DFT results

According to RPBE//r²SCAN+rVV10, the reaction Mo(PhEt)2 → C16H19Mo* + H* (by C-H scission; Mo(PhEt)2 = bis(ethylbenzene)molybdenum) on bare Pt(111) (1.07 nm² cell) (remark: not checked against measurements; a structure isn't fully relaxed; its electronic state is in doubt) has an annealed-surface reaction energy, separated reactants to adsorbed products of 0.97 eV. According to optB88-vdW//rev-vdW-DF2, cyclo[C(CCH)CHCH(O)CHCH]* + O* → cyclo[C(CC)CHCH(O)CHCH]* + OH* on Ru(10-11) (remark: not checked against measurements) has a ΔE_r (each adsorbed species calculated separately) of 0.51 eV. At the r²SCAN+rVV10 level, the reaction HfCl4 → HfCl3* + Cl* at a full inhibitor layer of 3-hexyne (bound by hexyne → C6H9* + ½ H2; 3.4 per nm²), less one molecule per cell, on bare W(110) (1.48 nm² cell) (remark: not checked against measurements) shows an energy of the adsorbed products relative to the separated reactants of -2.10 eV. According to RPBE//rev-vdW-DF2, the reaction CCCH(O)O* → CCCHO* + O* on Mo(321) (remark: not checked against measurements) has a ΔE_r (each adsorbed species calculated separately) of -1.67 eV. At the HSE06-D3(BJ)//r²SCAN+rVV10 level, the reaction [C6H4N3]* + MoO2Cl2 → Cl* + [C6H4N3]MoO2Cl at a full inhibitor layer of benzotriazole (bound by benzotriazole + OH* → C6H4N3* + H2O; 2.1 per nm²), less one molecule per cell, on amorphous SiO2 with 4.1 OH per nm² (1.45 nm² cell) (remark: not checked against measurements; one patch of a glass that a learned potential made; the reference layer relaxed to a lower form; the separated products may be too high; the slab has a lower form) shows an E(separated products) − E(separated reactants) of 0.83 eV. According to RPBE//rev-vdW-DF2, the reaction CH3C(O)NCH2* → CH3C(O)NCH* + H* on Rh(111) (remark: not checked against measurements) has a ΔE_r (each adsorbed species calculated separately) of 0.15 eV. At the HSE06-D3(BJ)//r²SCAN+rVV10 with a CCSD(T) cluster correction level, the etch step (*Si)GeHCl2 → *SiH + GeCl2(g) (GeCl2 leaving) on H/Si(111) at a coverage of one H on every top-layer Si atom (1.15 nm² cell) (remark: r2SCAN+rVV10 missed its lab check on desorption) shows a reaction energy (products separated) of 1.04 eV and an energy required to desorb the volatile reaction product of 0.43 eV. At the optB88-vdW//rev-vdW-DF2 level, the reaction CH3CH2OH* → CH2CH2OH* + H* on Ir(111) precovered with 11.6 F per nm² (1.03 nm² cell) (remark: not checked against measurements) shows a ΔE_r (each adsorbed species calculated separately) of -0.04 eV. According to optB88-vdW//rev-vdW-DF2, I atom transfer from adsorbed SiI2 to the Si-terminated C54-TiSi2(111) surface, leaving SiI* (remark: not checked against measurements) has a ΔE_r (each adsorbed species calculated separately) of -0.05 eV. According to optB88-vdW//rev-vdW-DF2, the reaction Ni(PF3)4* → Ni(PF3)3* + PF3* on Si-terminated NiSi2(111) (remark: this method puts whole depositions too far uphill) has a ΔE_r (each adsorbed species calculated separately) of -0.10 eV. At the optB88-vdW//rev-vdW-DF2 level, the loss of one O atom from adsorbed N2O to the Co(0001) surface, leaving N2* and O* (remark: not checked against measurements) shows a ΔE_r (each adsorbed species calculated separately) of -2.91 eV. At the optB88-vdW//r²SCAN+rVV10 level, the reaction [C2H3O2]* + Ru(dmbd)(CO)3 → [C2H3O2]Ru(dmbd)(CO)2* + CO (Ru(dmbd)(CO)3 = tricarbonyl(2,3-dimethylbutadiene)ruthenium) at a full inhibitor layer of acetic acid (bound by AcOH + NH2* → C2H3O2* + NH3; 4.3 per nm²), less one molecule per cell, on amorphous Si3N4 surface with 4.3 NH2 nm⁻² and 4.3 NH nm⁻² (1.16 nm² cell) (remark: not checked against measurements; its edge-sharing tetrahedra may be unusually reactive; one patch of a glass that a learned potential made; the slab has a lower form) shows an energy of the adsorbed products relative to the separated reactants of 0.43 eV and an E(separated products) − E(separated reactants) of 0.75 eV. At the HSE06-D3(BJ)//r²SCAN+rVV10 level, the reaction NH3(g) → NH2* + H* (dissociative adsorption; NH2 goes to the Ga atom and H to the N atom) at two bonded surface atoms (bare Ga and bare N) on clean GaN(10-10), with one Al atom in the nearest like top site that isn't bonded to the site (1.32 nm² cell) (remark: not checked against measurements) shows an energy change on going from the separated reactants to the product of -2.15 eV. At the optB88-vdW//r²SCAN+rVV10 level, the reaction O-H* + RuCpEt(CO)2 → O-RuEt(CO)2* + CpH (RuCpEt(CO)2 = dicarbonyl(cyclopentadienyl)(ethyl)ruthenium) on amorphous TiO2 with 4.1 OH per nm² (1.46 nm² cell) (remark: not checked against measurements; one patch of a glass that a learned potential made) shows an energy of the adsorbed products relative to the separated reactants of -0.54 eV, an E(separated products) − E(separated reactants) of 0.58 eV, a net reaction energy with reactants and products at infinite separation and the surface annealed of 0.47 eV and an energy cost of desorbing the volatile by-product of 1.12 eV. At the HSE06-D3(BJ)//r²SCAN+rVV10 level, the reaction OH* + iPrOH → OiPr* + H2O (iPrOH = isopropanol) on amorphous HfO2 with 6.7 OH/nm² (1.19 nm² cell) (remark: not checked against measurements; one patch of a glass that a learned potential made) shows an energy of the adsorbed products relative to the separated reactants of -1.04 eV, an E(separated products) − E(separated reactants) of -0.16 eV and an energy cost of desorbing the volatile by-product of 0.88 eV. At the rev-vdW-DF2 level, adsorbed CoCl2 + adsorbed Si → adsorbed CoCl + adsorbed SiCl on Si-terminated CoSi2(111) (remark: this method puts whole depositions too far uphill) shows a ΔE_r (each adsorbed species calculated separately) of -0.31 eV. According to r²SCAN+rVV10, the reaction Si-N + NH3 → Si-NH2 + H-N of one molecule with one Si-N bond in hydrogenated amorphous silicon nitride (SiN:H) with 20% H (modelled as Si44N62H26) (at one 1.71 Å bond picked as typical, with the attacked Si bonded to 4 N, and the leaving N to 3 Si at angles of 111° and 131° to the bond) (remark: this method missed its lab check on reaction energies; the glass is a bond-switching model; other bonds change too; the attacked bond doesn't fully break) has a reaction energy relative to the gas-phase molecule and the pristine glass (negative = exothermic) of 2.26 eV. According to optB88-vdW//r²SCAN+rVV10, the reaction [C4H7O]* + Mo(NtBu)2(NMe2)2 → NMe2* + [C4H7O]Mo(NtBu)2(NMe2)* (Mo(NtBu)2(NMe2)2 = bis(tert-butylimido)bis(dimethylamido)molybdenum) at a full inhibitor layer of butanal (bound by butanal → C4H7O* + ½ H2; 5.6 per nm²), less one molecule per cell, on clean (100) surface of TiN (1.78 nm² cell) (remark: not checked against measurements; a product has no bond to the surface, and might desorb; other bonds change too) has an energy of the adsorbed products relative to the separated reactants of -0.44 eV. At the rev-vdW-DF2 level, the reaction MoI4* + SiH3* → MoI3* + SiH3I* on Si-terminated hexagonal MoSi2(10-11) (remark: this method puts whole depositions too far uphill; the surface itself rearranges) shows a ΔE_r (each adsorbed species calculated separately) of 0.68 eV. According to rev-vdW-DF2//r²SCAN+rVV10, the etch step (*Ge)2(*SiH)GeH + F(g) → (*Ge)2(*SiH)Ge• + HF(g) (F• taking H) on Si0.5Ge0.5(100)-(2×1):H (one H per dimer atom) (1.22 nm² cell) (remark: not checked against measurements; one random arrangement of the alloy) has a net energy change from isolated reactants to isolated products of -3.10 eV, a reaction energy ΔE_r (free reactants to adsorbed products, desorption excluded) of -3.31 eV and an energy required to desorb the volatile reaction product of 0.21 eV. At the RPBE//r²SCAN+rVV10 level, the reaction NH2* → NH* + H* (decomposition of an adsorbed fragment; the group's H moves to a surface C atom that is two bonds from its site) at two neighbouring atoms of a step's edge (C-NH2 and bare C) on 4H-SiC(0001) with bilayer-height steps and H termination away from the reaction site (2.62 nm² cell) (remark: not checked against measurements; the reference surface relaxed to a lower form) shows an energy of reaction of -0.36 eV. According to RPBE//r²SCAN+rVV10, the reaction O-GaMe2* → O-Ga(CH2)* + CH4 (hydrogen transfer between ligands; following O-H* + GaMe3 → O-GaMe2* + CH4; the grafted Ga is bonded to one O and one OH of the surface) on hydroxylated β-Ga2O3(010), with 5.8 terminal OH and 5.8 bridging OH per nm² (1.37 nm² cell) (remark: not checked against measurements; other bonds change too) has an overall reaction energy, products separated of -0.32 eV, an energy change of reaction up to the adsorbed products of -0.27 eV and an energy needed to release the adsorbed product into the gas phase of -0.06 eV. According to optB88-vdW//rev-vdW-DF2, the reaction SiCH3* + H* → CH4* + Si* on Ni(111) (remark: not checked against measurements) has a ΔE_r (each adsorbed species calculated separately) of 0.65 eV. According to rev-vdW-DF2, SiBrI2* → SiBrI* + I* on the Si-terminated Mo3Si(110) surface (remark: not checked against measurements) has a ΔE_r (each adsorbed species calculated separately) of 0.07 eV. According to RPBE//rev-vdW-DF2, Si2* -> 2 Si* on Al-terminated Al3Ti(110) (remark: not checked against measurements) has a ΔE_r (each adsorbed species calculated separately) of -0.27 eV. According to rev-vdW-DF2//r²SCAN+rVV10, the ligand transfer F* + Al(CH3)3 → CH3* + AlF(CH3)2, which hands CH3 to the added Zr atom (originally bonded to 6 F) on β-ZrF4(100) with one extra ZrF4 unit (1.54 nm² cell) (remark: not checked against measurements; the product has a lower form) has an energy of reaction between the separated reactants and the separated products of 0.81 eV and an energy of the desorbed gaseous product relative to its adsorbed state of 2.15 eV. At the rev-vdW-DF2//r²SCAN+rVV10 level, the reaction O-H* + HfCl4 → O-HfCl3* + HCl (first ligand exchange) on hydroxylated α-Al2O3(0001), with 5.1 terminal OH and 5.1 bridging OH per nm² (1.37 nm² cell) (remark: not checked against measurements) shows a net energy change from isolated reactants to isolated products of -0.39 eV, an energy of reaction with all products still adsorbed, relative to the isolated reactants of -0.55 eV and an energy change on desorption of the product molecule (adsorbed → gas) of 0.17 eV. According to RPBE//rev-vdW-DF2, the elementary step CHC* → CH* + C* on Al3Ta(110) with Al termination (remark: not checked against measurements) has a ΔE_r (each adsorbed species calculated separately) of 0.92 eV. At the r²SCAN+rVV10 level, the ligand transfer F* + BCl3 → Cl* + BFCl2, which hands Cl to a top Ga atom (originally bonded to 5 F) on 5-coordinated surface site of GaF3 (01-12) (2.01 nm² cell) (remark: not checked against measurements; the ligand ends on another atom) shows an energy of reaction between the separated reactants and the separated products of -0.82 eV and an energy of the desorbed gaseous product relative to its adsorbed state of 0.26 eV. According to r²SCAN+rVV10//rev-vdW-DF2, the reaction Mo((CH3)3CN)2(NH)* → Mo((CH3)3CN)2* + NH* on Mo/N-terminated β-Mo2N(001) (remark: this method puts whole depositions too far uphill; the program warned about an electronic state) has a ΔE_r (each adsorbed species calculated separately) of -0.25 eV. According to r²SCAN+rVV10, the reaction Ru(EtCp)2 → C14H17Ru* + H* (by C-H scission, and then H2O leaves to the gas; Ru(EtCp)2 = bis(ethylcyclopentadienyl)ruthenium) at a full inhibitor layer of ethanol (bound by EtOH + OH* → C2H5O* + H2O; 5.6 per nm²), less one molecule per cell, on Cu2O(100) with 5.6 bridging OH/nm² (model of native copper oxide) (1.43 nm² cell) (remark: not checked against measurements) has an energy of the adsorbed products relative to the separated reactants of 0.58 eV and an E(separated products) − E(separated reactants) of 0.87 eV.